* AlBaGe₃ [Fmm2]: DFT-r2SCAN interband ε2 at 0.5 eV 64, interband ε2 at 0.75 eV 26, interband ε2 at 1 eV 13, interband ε2 at 1.25 eV 9.4, interband ε2 at 1.5 eV 11, interband ε2 at 2 eV 21
* FeHf₂P [P2₁/m]: DFT-r2SCAN shear modulus μ 91.3 GPa, elastic modulus (E) 229 GPa, Poisson's ratio 0.25, theoretical density 11.2 g/cm3, B 155 GPa, universal anisotropy 0.44
* Al₃C₃Nb₂Zr₄ [C2/c]: DFT-r2SCAN bulk resistivity times mean free path along the axis where the product is largest 29.7 ×10⁻¹⁶ Ω m²
* BaGa₄Pd₂Rh [R3̄m]: DFT-r2SCAN Vzz(Ba) -1.38 ×10²¹ V/m², EFG asymmetry (Ba) 0.00, abs(CQ) for Ba 7.86 MHz, maximum barium nuclear quadrupole resonance (NQR) frequency 3.93 MHz, Vzz(Pd) -1.00 ×10²¹ V/m², EFG asymmetry (Pd) 0.00
* IrPt₅ [Cmmm]: DFT-r2SCAN perceptual lightness L* 90, CIELAB a* (+ red, − green) -1, color parameter b* 3, C* (CIELAB color) 3
* AuInTm [P6̄2m]: DFT-r2SCAN DOS at the Fermi level (SOC included) 0.30 per eV per atom
* Mo2CoNi6 [C2/m]: DFT-r2SCAN Mo 4d partial density of states at the Fermi level per eV per Mo atom 1.12, Co 3d partial density of states at the Fermi level per eV per Co atom 0.82, Ni 3d partial density of states at the Fermi level per eV per Ni atom 0.85
* AuCu₂Rh [I4/mmm]: DFT-r2SCAN DOS at the Fermi level (SOC included) 0.75 per eV per atom